{"compound": "α-cristobalite SiO2(101) with 4.9 Cl per nm²", "system": "reaction Cl* + Hf(MeCp)2Me(OMe) → OMe* + Hf(MeCp)2MeCl (Hf(MeCp)2Me(OMe) = methoxo(methyl)bis(methylcyclopentadienyl)hafnium), 1.63 nm² cell", "method": "ωB97M-V//r2SCAN+rVV10", "remark": "r2SCAN+rVV10 missed its lab check on barriers; a higher saddle may lie on the way; an unconfirmed saddle", "activation barrier (from the adsorbed state) [eV]": 0.76, "transition-state energy (relative to the separated reactants) [eV]": 0.01}
{"compound": "hydroxyl-covered (-111) face of monoclinic-phase HfO2 with 2.3 singly coordinated and 2.3 bridging OH species per nm²", "system": "reaction OH* + BuSH → SBu* + H2O (BuSH = butanethiol), cell footprint 1.31 nm²", "method": "optB88-vdW//r2SCAN+rVV10", "remark": "r2SCAN+rVV10 missed its lab check on barriers; a lower path may exist", "activation barrier (from the adsorbed state) [eV]": 0.37, "transition-state energy (relative to the separated reactants) [eV]": -0.88}
{"compound": "pristine TiN(100)", "system": "reaction [C5H4N]* + Mo(CO)6 → [C5H4N]Mo(CO)5* + CO at a full inhibitor layer of pyridine (bound by pyridine → C5H4N* + ½ H2; 4.5 per nm²), less one molecule per cell,, cell footprint 1.78 nm²", "method": "r2SCAN+rVV10", "remark": "not checked against measurements; from a constrained structure, not a true saddle; its electronic state is in doubt", "activation barrier (from the adsorbed state) [eV]": 4.05}